formula & symmetry & system & theory & remark & (0/-1) transition level above the valence band maximum under -2% biaxial (001) in-plane strain, for the lowest-energy orientation [eV] & (0/-1) transition level above the valence band maximum under +2% biaxial (001) in-plane strain, for the lowest-energy orientation [eV] & thermodynamic transition level (0/-1) relative to the valence band maximum, uniaxial stress along [110] giving +1% strain, energetically preferred orientation [eV] \\
\hline
diamond cubic Si & Fd-3m & Mo on Si's site, in its lowest form at each charge & DFT-HSE06 & a charge isn't stable at this strain & 0.921 & 0.912 & 1.056 \\